Computed values

Calculations on neutral antisite Y on the Bi sublattice in Y₂Ge₂Bi (P4/mbm, #127) (supercell size: 30 atoms, reference: pure elements) with DFT (PBEsol) yield an E_form of -1.1 eV.